Computed values

Crystal; Space group; System; Functional; Heat of solution of beryllium on the carbon sublattice [eV]; E_sol(Be_C) at the solubility limit [eV]; Be_C defect relaxation volume ΔV_rel [Å^3]
Al3 C4 Zr2; P6_3/mmc, no. 194; Be at infinite dilution; DFT-r2SCAN; 2.36; 2.58; 7.7